Computed values

compound  symmetry  method  remark  ΔH_mix relative to UWN4 (P4/mmm) and UMoN4 (P4/mmm) [meV atom⁻¹]
MoN8U2W  I4/mmm  DFT-HSE06  doubtful: the cell and its end members may not have kept one structure  0.485